(101) surface of α-cristobalite SiO₂ with a single-silanol density of 4.9 per nm², one impact of a neutral 25 eV Ar atom, normal incidence, impact parameters 0.60 Å to H (0.1 Å above the surface) and 1.31 Å to O (0.3 Å below), slab at 0 K, depth measured from the topmost host atom, positive inward by r2SCAN molecular dynamics (remark: the total energy wasn't well conserved; one trajectory, not a mean) → ΔE_pot(t = 1.2 fs) -0.02 eV, ΔE_pot(t = 7.1 fs) 0.05 eV, ΔE_pot(t = 13 fs) 0.93 eV, ΔE_pot(t = 19 fs) 3.93 eV, ΔE_pot(t = 22 fs) 5.24 eV, ΔE_pot(t = 26 fs) 5.57 eV
Si(110), with one H on each top Si atom, then modified (added HF: 1.6 per nm²), recoil ejection of SiHF2 from the surface, kick along the outward normal to the group SiHF2 as a whole, which has 1 Si-Si bond to the surface and whose Si lies 0.91 Å below the highest atom, 1.25 nm² cell at 0 K, one trajectory after a recoil of 4.869 eV by r2SCAN molecular dynamics → ΔE_pot(t = 14.8 fs) 0.65 eV, ΔE_pot(t = 29.8 fs) 1.42 eV, ΔE_pot(t = 47.8 fs) 2.23 eV, ΔE_pot(t = 70.3 fs) 3.11 eV, ΔE_pot(t = 103.3 fs) 4.07 eV